Computed values

When TaS₂(0001) on Bi₂Te₃(0001) is calculated with r2SCAN+rVV10, the shortest distance across is 3.42 Å and the interface dipole is 0.75 eV. We ran r2SCAN+rVV10 on HfMo₂(100) on SrZnF₄(001) and found that its shortest distance across is 2.15 Å and its interface dipole is 0.86 eV. When Pt₅Se₄(001) on orthorhombic BaTiO₃(010) is calculated with r2SCAN+rVV10, the shortest distance across is 2.19 Å and the interface dipole is 0.81 eV. We ran r2SCAN+rVV10 on Nb₃B₂(110) on YF₃(010) and found that its shortest distance across is 2.22 Å and its interface dipole is 0.82 eV. When NiSb(0001) on Cu₂CdSiSe₄(010) is calculated with r2SCAN+rVV10, the shortest distance across is 2.25 Å and the interface dipole is 0.14 eV. When P63/mmc V2GaC(0001) on R-3m RbLuSe2(10-14) is calculated with r2SCAN+rVV10, the shortest distance across is 2.52 Å and the interface dipole is 2.66 eV. We ran r2SCAN+rVV10 on CoSi(100) on AgTaF₆(001) and found that its shortest distance across is 2.17 Å and its interface dipole is -0.31 eV. When Cr₂AlC(0001) on RuSi(100) is calculated with r2SCAN+rVV10, the shortest distance across is 2.34 Å and the interface dipole is 0.07 eV. We ran r2SCAN+rVV10 on Ti₃Al(0001) on Ag₂SeO₄(001) and found that its shortest distance across is 1.82 Å and its interface dipole is -1.00 eV. When tetragonal YSi₂(101) on CuAlS₂(101) is calculated with r2SCAN+rVV10, the shortest distance across is 2.27 Å and the interface dipole is -1.27 eV. We ran r2SCAN+rVV10 on HfIr₃(100) on Cu₂CdSnS₄(001) and found that its shortest distance across is 2.38 Å and its interface dipole is -0.03 eV. We ran r2SCAN+rVV10 on Ga(001) on La₂TiO₅(001) and found that its shortest distance across is 1.93 Å and its interface dipole is 2.08 eV. When TbAs(100) on KHoS₂(101̄4) is calculated with r2SCAN+rVV10, the shortest distance across is 2.78 Å and the interface dipole is 0.89 eV. We ran r2SCAN+rVV10 on Pm-3n V3Si(110) on Fm-3m K2S(111) and found that its shortest distance across is 2.43 Å and its interface dipole is 2.98 eV. We ran r2SCAN+rVV10 on YPd₃(110) on c-BN(110) and found that its shortest distance across is 2.11 Å and its interface dipole is -0.44 eV. We ran r2SCAN+rVV10 on I4/m Ti5Te4(100) on I41/amd BaCu2O2(100) and found that its shortest distance across is 1.92 Å and its interface dipole is 1.14 eV. We ran r2SCAN+rVV10 on PtSn(101̄0) on NdPdBi(110) and found that its shortest distance across is 2.65 Å and its interface dipole is 0.96 eV. We ran r2SCAN+rVV10 on P-6m2 ZrTe(10-10) on I4/mmm Ca4Bi2O(001) and found that its shortest distance across is 3.33 Å and its interface dipole is 0.42 eV. We ran r2SCAN+rVV10 on WN(0001) on YScO₃(110) and found that its shortest distance across is 1.84 Å and its interface dipole is 3.34 eV. When MoC(101̄0) on BiInO₃(010) is calculated with r2SCAN+rVV10, the shortest distance across is 1.34 Å and the interface dipole is 0.92 eV. We ran r2SCAN+rVV10 on Pmmn CuTe(001) on I-42d ZnGeAs2(110) and found that its shortest distance across is 3.27 Å and its interface dipole is -0.24 eV. When Cu₆Sn₅(100) on ZnAl₂S₄(110) is calculated with r2SCAN+rVV10, the shortest distance across is 2.27 Å and the interface dipole is -0.74 eV. We ran r2SCAN+rVV10 on Ni₃S₂(213̄1) on Te₄O₉(0001) and found that its shortest distance across is 2.89 Å and its interface dipole is 0.14 eV. When P213 RhSi(100) on P-43m Cu3TaS4(100) is calculated with r2SCAN+rVV10, the shortest distance across is 2.30 Å and the interface dipole is -0.24 eV.